Calculated properties

Crystal, Case, Functional, Remark, O K-edge onset energy (σ = 0.25 Mb) [eV], Center of mass of the O K-edge XAS spectrum between 528 and 548 eV [eV], Photon energy of the 1st of 2 absorption maxima at the oxygen K edge [eV], Energy position of oxygen K-edge XANES peak 2 of 2 [eV]
low-density amorphous structure of InGaZnO4 at 4.75 grams per cubic centimetre, "O atom (of a hydroxyl; neighbours In at 2.12 Å (which has 5 O), In at 2.40 Å (5 O); H at 0.979 Å; 0.98 Å from the defect) at interstitial H (charge +1; as a hydroxyl; nearest metals In at 2.6 Å, In at 2.6 Å, In at 3.0 Å, Ga at 3.0 Å and Zn at 3.3 Å), 1 eV broadening applied, energy calibrant: measured ZnO peak", r²SCAN with a full core hole, such values missed their lab check; a learned potential made the glass, 532.77, 538.95, 536.0, 538.4